DFT results

r2SCAN gives a neutral tantalum vacancy (VTa) (site 2 of 4) in CN<sub>4</sub>NbTa<sub>4</sub> (P3m1) (periodic cell with 40 atoms) a DOS within ~0.4 eV of E<sub>F</sub> of 0.327 states/eV per atom. r2SCAN gives Sc4Pd2Ag (R-3m) a volume per atom of 20.2 A^3/atom. PBEsol predicts that As substituting for Mg in MgAl2O4 (Cmcm) (1 in 6) has a net spin magnetic moment per cell of 1 Bohr magnetons and a maximum atom-resolved spin moment of 0.273 Bohr magnetons. HISS gives an arsenic atom occupying a nitrogen lattice site (AsN) in ordered Hf<sub>2</sub>In<sub>0.5</sub>Ga<sub>0.5</sub>N (P-6m2) (substituted fraction x = 1/8) a DOS within ~0.4 eV of E<sub>F</sub> of 0.265 states/eV per atom. MS-PBEl gives AlIn<sub>3</sub>N<sub>3</sub>P(11-20) (P3m1) (t<sub>film</sub> = 8.9 Å) a calculated minimum vertical band gap of 0.373 eV. TASK predicts that ordered In<sub>0.25</sub>Ga<sub>0.75</sub>P<sub>0.75</sub>As<sub>0.25</sub> (R3m) has a calculated largest energy gap near the Fermi level of 1.303 eV and a calculated ε(lowest unoccupied) − ε(highest occupied) of 1.303 eV. r2SCAN+D3(BJ) gives Cu2ZrTe3 (C2/m) a DOS within ~0.4 eV of E<sub>F</sub> of 0.095 states/eV per atom. PBEsol predicts that a neutral Pt-on-Co antisite in Co2Pt (I4/mmm) (27-atom cell) has an average outward relaxation of the first-neighbor shell around the defect of 0.051 Å and a largest host-atom relaxation distance of 0.124 Å. N12 gives a neutral gallium-on-gold antisite defect (GaAu) (site 4 of 4) in Au<sub>8</sub>Ga<sub>2</sub>Mg (P-1) (periodic cell with 33 atoms) a DOS within ~0.4 eV of E<sub>F</sub> of 0.277 states/eV per atom. PET-OMat-S (machine-learned potential) gives Fe<sub>5</sub>Ir<sub>7</sub> (Cmmm) (remark: not the ground state) a shear modulus (VRH average) of 177.5 GPa, a VRH Young's modulus of 418.1 GPa, a Poisson's ratio (Voigt–Reuss–Hill average) of 0.178, a longitudinal sound speed in the polycrystalline material of 5.094 km/s, a v<sub>t</sub> (polycrystal) of 3.189 km/s and a θ<sub>D</sub>^el of 446.1 K. LDA gives a neutral Ti interstitial in Ti3AgS6 (P-31c) (40-atom cell, from the pure elements) (remark: doubtful: it includes the strain energy of another functional's geometry) an E<sub>f</sub> of -1.93 eV. PBEsol gives ordered Cs<sub>0.5</sub>K<sub>0.5</sub>Au (P4/mmm) a CsAu–KAu mixing energy (Pm-3m endmembers as reference) of 21.66 meV per atom. r2SCAN gives the (10-11) surface of Co2AgSn4 (R-3m) (10.7 Å film) a surface energy σ of 0.97 J m⁻². HSE06 gives Ni<sub>4</sub>O<sub>5</sub>Zn (C2/m) (remark: not the ground state) a magnetization M of 0.80 μ_B/atom. HSE06 predicts that Ca substituting for Mg in MgVO2 (I41/amd) (1 in 8) has a calculated largest energy gap near the Fermi level of 2.439 eV, a calculated ε(lowest unoccupied) − ε(highest occupied) of 2.439 eV, a net spin magnetic moment per cell of 0.000 Bohr magnetons and a maximum atom-resolved spin moment of 2.588 Bohr magnetons. optB88-vdW predicts that a tin atom occupying an yttrium lattice site (SnY) in yttrium hexaboride (Pm-3m) (substituted fraction x = 1/8) has a DOS within ~0.4 eV of E<sub>F</sub> of 0.129 states/eV per atom. SOGGA gives Sn substituting for Si in ScPdSi (Pnma) (1 in 8) a DOS within ~0.4 eV of E<sub>F</sub> of 0.542 states/eV per atom. r2SCAN gives Ge<sub>2</sub>NbSi<sub>14</sub>Ta<sub>2</sub>W<sub>5</sub> (Amm2) (near configuration) a DOS within ~0.4 eV of E<sub>F</sub> of 0.221 states/eV per atom and a pair interaction energy (negative = attractive) of 0.026 eV. HISS predicts that CaIn<sub>2</sub>LaPt<sub>4</sub>(11-20) (P-6m2) (t<sub>film</sub> = 6.9 Å) has a WF of 3.65 eV. r2SCAN gives the (11-20) surface of Ti4CrAlN2 (P-6m2) (5.9 Å film) (remark: doubtful) a surface energy σ of 2.13 J m⁻². r2SCAN+SOC predicts that a neutral Y-on-Ir antisite in Mg3Y4Ir (P4/mmm) (32-atom cell, from the pure elements) (remark: doubtful: it includes the strain energy of another functional's geometry) has an E<sub>f</sub> of 2.82 eV. WC predicts that AgAuH<sub>6</sub>Rb<sub>2</sub>(100) (I4/mmm) (t<sub>film</sub> = 8.7 Å) has a calculated minimum vertical band gap of 2.866 eV. vdW-DF predicts that ordered Sr<sub>0.8</sub>Ca<sub>0.2</sub>O(110) (I4/m) (t<sub>film</sub> = 16.9 Å) has an ionisation energy of 3.00 eV. PBEsol predicts that a neutral gold-on-tin antisite defect (AuSn) (site 3 of 4) in Au<sub>7</sub>CuSn<sub>8</sub> (P-3m1) (periodic cell with 48 atoms) has a DOS within ~0.4 eV of E<sub>F</sub> of 0.342 states/eV per atom.